With ωB97M(2)//PBE0-D3(BJ), we obtain for the gas-phase reaction Ge(dmamp)2 + H2O → Ge(OH)(dmamp) + Hdmamp (dmamp: 1-dimethylamino-2-methyl-2-propoxo) (remark: not checked against measurements; the barrier from the reactants' complex may be much higher) a ΔH‡ (298 K), one step, relative to separated reactants of 66.0 kJ/mol.
With transition-state theory on ωB97M-V//PBE0-D3(BJ), we obtain for the gas-phase reaction Ni(MeCp)2 + H2O → Ni(MeCp)(OH) + MeCpH (remark: not checked against measurements; the barrier from the reactants' complex may be much higher) a common logarithm of the pseudo-unimolecular rate constant in s⁻¹ at 200 °C with the co-reactant at 100 Pa of -8.9, a common logarithm of the pseudo-unimolecular rate constant in s⁻¹ at 300 °C with the co-reactant at 100 Pa of -6.9 and a common logarithm of the pseudo-unimolecular rate constant in s⁻¹ at 400 °C with the co-reactant at 100 Pa of -5.5.
Calculations on the reaction O-H* + Hf(MeCp)2Me(OMe) → O-Hf(MeCp)2(OMe)* + CH4 (Hf(MeCp)2Me(OMe) = methoxo(methyl)bis(methylcyclopentadienyl)hafnium) at a full inhibitor layer of butanethiol (bound by BuSH + OH* → C4H9S* + H2O; 3.3 per nm²), less one molecule per cell, on a-HfO₂ (6.7 OH/nm²) (1.19 nm² surface unit cell, gas-phase pressure of 10 Pa) with transition-state theory on rev-vdW-DF2//r²SCAN+rVV10 (remark: not checked against measurements; one patch of a glass that a learned potential made; with estimated vibrations) yield a log10 of the site-normalized net reaction rate in s⁻¹ at 150 °C, with competing channels neglected of -3.3, a log10 of the site-normalized net reaction rate in s⁻¹ at 250 °C, with competing channels neglected of -3.7 and a log10 of the site-normalized net reaction rate in s⁻¹ at 350 °C, with competing channels neglected of -4.0.
Calculations on an interstitial B atom in wurtzite zinc oxide in P6₃mc with DFT (r2SCAN) yield a boron Bader net charge at a total defect charge of +3 of 2.40 e.
Calculations on the reaction Mo(N(CH3)2)4(g) + 2 Si2H6(g) → Mo(s) + 4 SiH3N(CH3)2(g) with RPBE//rev-vdW-DF2 (remark: this method missed its lab check, putting depositions too far uphill) yield an electronic contribution to the reaction energy of -2.65 eV, a ΔG_rxn (200 °C, each gas at 1 bar) of -3.35 eV, a ΔG_rxn (300 °C, each gas at 1 bar) of -3.51 eV and a ΔG_rxn (400 °C, each gas at 1 bar) of -3.66 eV.
Calculations on the P21/c monoclinic phase of HfO₂ with Be dopants at 3.12% of cation sites and charge-neutralizing O vacancies at 1.56% of sites (on a (111) polar-phase template at +2% epitaxial strain, in its own energetically favored orientation, one Hf₃₁BeO₆₃ quasirandom configuration) with HSE06 on r²SCAN+rVV10 geometries (remark: not checked against measurements) yield a calculated E_gap (counting any defect levels) of 5.31 eV.
Calculations on a free pair of neutral lithium and lutetium atoms (state: lowest found, energy reference: free atoms) with scalar-relativistic r²SCAN (remark: not checked against measurements) yield a V(r = 0.4 Å) of 670.8 eV, a V(r = 0.45 Å) of 480.9 eV, a V(r = 0.5 Å) of 351.0 eV, a V(r = 0.6 Å) of 197.8 eV, a V(r = 0.7 Å) of 119.6 eV and a V(r = 0.8 Å) of 75.89 eV.
Calculations on polar o-HfO₂ with 6.25% of the cations replaced by Sr and 3.12% of the O sites left vacant as compensation (single-domain (001) epitaxial film at 0% in-plane biaxial strain, single Hf₃₀Sr₂O₆₂ SQS, 1 ∥ long axis, 3 ∥ polarization defined relative to the fluorite phase) with r²SCAN+rVV10 (remark: not checked against measurements) yield a stress-form piezoelectric constant (e33) of -1.39 C m⁻², a stress-form piezoelectric constant (e31) of -1.34 C m⁻², a stress-form piezoelectric constant (e32) of -1.65 C m⁻², a stress-form piezoelectric constant (e15) of -0.29 C m⁻² and a stress-form piezoelectric constant (e24) of 0.47 C m⁻².
Calculations on In in place of one Ni atom 0.5 Å below the Ni/Si-terminated NiSi(111) surface (axes b < a < c) with rev-vdW-DF2 (remark: this method missed its lab check on pure metals; a host atom moved far off its site; reference state: metastable, as a structure with a displaced host atom lies over 1 eV lower) yield a segregation energy E_seg with respect to the same type of site at a depth of 4.0 Å (negative if this site is favoured) of -2.93 eV.
With DFT (r2SCAN), we obtain for a Cr atom occupying a Ga lattice site in CuAu-ordered GaAlAs₂ in P4̄m2 (chemically ordered alloy) a Cr–As nearest-neighbour bond length for charge +1 of 2.42 Å, a displacement of Cr from the lattice site in charge state +1 of 0.04 Å, a Cr–As nearest-neighbour bond length for charge 0 of 2.46 Å, a displacement of Cr from the lattice site in charge state 0 of 0.03 Å, a Cr–As nearest-neighbour bond length for charge -1 of 2.48 Å and a displacement of Cr from the lattice site in charge state -1 of 0.01 Å.
Calculations on La₃Pt₃Bi₄ in I4̄3d (r2SCAN-relaxed structure) with DFT (r2SCAN) (remark: without dispersion, so weakly bound layers or chains may lie too far apart) yield a v_F (Fermi-surface average) of 2.05 ×10⁵ m/s.
Calculations on a Na–N defect pair (Naᵢ–N_O) in alpha-quartz silica in P3₂21 (charge +1, C1 symmetry, atom: the defect's N, with 2 Si and 1 Na as neighbours) with DFT (r2SCAN) yield a highest local vibrational mode (LVM) frequency with only this atom allowed to move of 921 cm^-1, a middle principal Einstein frequency of the atom with the rest of the lattice held fixed of 499 cm^-1 and a single-atom vibrational frequency in the softest direction with all other atoms frozen of 362 cm^-1.
Calculations on subsurface interstitial O under the Si-terminated tetragonal MoSi2(112) surface (the most weakly bound atom of an adsorbed layer of 4.8 O atoms/nm² (4 per cell), with the others left on the surface, most stable site 2.15 to 4.3 Å deep) with rev-vdW-DF2 (remark: a host atom moved far off its site) yield a magnitude of the largest host-atom displacement from all O in the simulation cell of 1.37 Å and a substrate distortion energy E_dist per cell from all oxygen atoms combined of 3.30 eV.
Calculations on the reaction Ru(tmm)(CO)3 → Ru(tmm)(CO)2* + CO* (Ru(tmm)(CO)3 = tricarbonyl(trimethylenemethane)ruthenium) at a full inhibitor layer of butanethiol (bound by BuSH → C4H9S* + H*; 5.1 per nm²), less one molecule per cell, on bare (001) face of TiSi₂ in the C54 structure (Strukturbericht notation) (1.57 nm² surface unit cell, gas-phase pressure of 10 Pa) with transition-state theory on optB88-vdW//r²SCAN+rVV10 (remark: not checked against measurements; from a constrained structure, not a true saddle; the product can fall back, so it assumes a further step that takes 1 s; the slab has a lower form; with estimated vibrations) yield a log10 of the site-normalized net reaction rate in s⁻¹ at 150 °C, with competing channels neglected of -18.0, a log10 of the site-normalized net reaction rate in s⁻¹ at 250 °C, with competing channels neglected of -17.5 and a log10 of the site-normalized net reaction rate in s⁻¹ at 350 °C, with competing channels neglected of -17.1.
With HSE06 on r²SCAN geometries, we obtain for an O atom (bonded to 1 Ga and 2 Zn at 1.79 to 2.05 Å) in amorphous indium gallium zinc oxide with an atomic ratio of In:Ga:Zn = 3:1:2 (defect-free quenched configuration #4) (remark: such values missed their lab check; a learned potential made the glass) a ¹⁷O NMR quadrupolar coupling parameter C_Q of -2.32 MHz.
Calculations on a Ga atom (bonded to 5 O at 1.85 to 2.03 Å) in amorphous Ga₂O₃ (defect-free quenched configuration #3) with HSE06 on r²SCAN geometries (remark: such values missed their lab check; a learned potential made the glass) yield a ⁷¹Ga C_Q of -20.4 MHz.